DFT results

When InGa2As2Sb [#119] is calculated with SevenNet-l3i5 (machine-learned potential), the bulk modulus is 46 GPa. We ran PET-OMAD-S (machine-learned potential) on Cd2HgSeTe2 [#8] and found that its bulk modulus is 43 GPa. We ran DFT (PBEsol) on Sr4S3 [#166] and found that its bulk modulus is 38 GPa. We ran DFT (PBEsol) on Sr2NH [#227] and found that its bulk modulus is 47 GPa. We ran PET-OMAD-S+D3(BJ) (machine-learned potential) on LiAgGa2S4 [I-4] and found that its bulk modulus is 61 GPa. When BeZnTe2 [#33] is calculated with MACE-MPA-0+D3(BJ) (machine-learned potential), the bulk modulus is 56 GPa. We ran PET-OMat-S (machine-learned potential) on Ti7Cr6 [R-3m] and found that its bulk modulus is 147 GPa. We ran PET-OMat-S (machine-learned potential) on Co2Pt2Ni5 [#12] and found that its bulk modulus is 185 GPa. We ran rVV10 on Zr4Se3Te5 [Pm] and found that its bulk modulus is 30 GPa. When SnGe4SiN8 [F-43m] is calculated with SevenNet-l3i5 (machine-learned potential), the bulk modulus is 226 GPa. When HfFeIr2CoNiGa2 [#24] is calculated with MACE-MPA-0 (machine-learned potential), the bulk modulus is 199 GPa. When LaAuIn3 [#42] is calculated with DFT (r2SCAN), the bulk modulus is 72 GPa.